Calculated properties

optB88-vdW predicts that a nanosheet of TiSnPt₂Se₈ (Cm) (thickness of 3 layers) (remark: doubtful: the reference from which the result counts may be unsound) has an EA of 5.14 eV.

LDA predicts that the V_{Ta}⁰ defect in a sheet of NaTaOCl₄ (28-atom supercell) has an EA of 7.49 eV.

HISS predicts that a sheet of Hf3Ti2S10 has an EA of 5.32 eV.

r²SCAN+D3(BJ) gives a (100)-oriented melilite-type Be₂Y₂SiO₇ surface (10.9 Å thick film) an EA of 1.20 eV.

HSE06 gives a (110)-oriented CaPtH₄ surface (Immm) (12.0 Å thick film) an EA of 3.54 eV.

r2SCAN predicts that a (010)-oriented ordered BaSe₀.₅Te₀.₅ surface (Pmmn) (10.2 Å thick film) has an EA of 2.26 eV.

r²SCAN+D4 predicts that a (11-20)-oriented ordered Hg₀.₅Zn₀.₅S₀.₇₅Te₀.₂₅ surface (P3m1) (4.0 Å thick film) has an EA of 3.56 eV.

LDA predicts that the Sb_{Bi} defect (site 1 of 2) in a sheet of ordered Sn₀.₅Ge₀.₅Bi₂Te₄ (doped with 12.5% antimony) has an EA of 4.32 eV.

HSE06 predicts that the (101) surface of low cristobalite (silicon dioxide) (12.3 Å thick film) has an EA of 2.11 eV. Experimentally, SiO2 (amorphous) has an electron affinity of 0.9 eV (300 K, approximate).

HSE06 gives a (001)-oriented Ca₃TaN₃ surface (Cmcm) (12.7 Å thick film) an EA of 2.67 eV.

WC predicts that a (11-20)-oriented ordered Hg₀.₂Zn₀.₈Se₀.₂Te₀.₈ surface (R3m) (8.6 Å thick film) has an EA of 3.71 eV.

PBEsol predicts that a (110)-oriented half-Heusler TiRhSb surface (F-43m) (10.7 Å thick film) has an EA of 4.18 eV.

BLYP gives the (100) surface of BaMoO4 (P21/m) (13.8 Å film) an EA of 1.36 eV.

HSE06 gives a (11-20)-oriented ordered Hg₀.₂Zn₀.₈S₀.₄Te₀.₆ surface (R3m) (8.3 Å thick film) an EA of 3.57 eV.

HLE17 predicts that a (10-10)-oriented Cd₂HgO₃ surface (R-3m) (5.9 Å thick film) has an EA of 5.86 eV.

HSE06 predicts that the (100) surface of NaAgN2O4 (Fdd2) (7.7 Å film) has an EA of 2.78 eV.

HSE06 gives a (001)-oriented SrCaInN surface (Cmcm) (4.9 Å thick film) (remark: doubtful) an EA of 2.40 eV.

HSE06 gives a (010)-oriented Pb₅CdSe₆ surface (C2/m) (6.4 Å thick film) an EA of 4.28 eV.

LDA predicts that a nanosheet of MgAu₂F₈ (C2/m) (thickness of 2 layers) has an EA of 6.51 eV.

r2SCAN gives a (010)-oriented CsBC₂F₈ surface (P2₁/m) (11.3 Å thick film) an EA of 0.61 eV.

MGGAC predicts that a nanosheet of CaMgP₂Se₆ (R3) (1L nanosheet) has an EA of 3.87 eV.

r²SCAN+D3(BJ)-ATM gives a (10-10)-oriented Rb₂AgRhCl₆ surface (P-3m1) (12.0 Å thick film) an EA of 3.57 eV.

PBEsol gives the (001) surface of Ca2NbN3 (C2/c) (10.5 Å film) an EA of 1.94 eV.

r2SCAN gives a (010)-oriented Mn₂Ta₂O₇ surface (C2/m) (8.9 Å thick film) (remark: not the ground state) an EA of 2.90 eV.

PBEsol predicts that a (10-10)-oriented thorium nitride fluoride surface (R-3m) (6.9 Å thick film) has an EA of 2.72 eV.

r2SCAN predicts that the (110) surface of Cu2SiSeTe2 (Cmc21) (12.1 Å film) has an EA of 4.65 eV.

r2SCAN gives the (10-10) surface of MgZnSSe (P63mc) (3.5 Å film) an EA of 2.81 eV.

HSE06 predicts that a (11-20)-oriented ordered In₀.₅Al₀.₅P₀.₅Sb₀.₅ surface (P3m1) (10.6 Å thick film) has an EA of 3.74 eV.

HSE06 predicts that the (11-20) surface of Ge3C (R-3m) (3.6 Å film) has an EA of 4.19 eV.

HSE06@PBE gives a (11-20)-oriented PbCdSTe surface (R3m) (6.3 Å thick film) an EA of 2.95 eV.

HSE12s gives the (010) surface of Ba2RuO2Se2 (C2/m) (8.0 Å film) an EA of 2.89 eV.

r2SCAN predicts that the (11-20) surface of CsIBr2 (R-3m) (12.8 Å film) has an EA of 3.99 eV.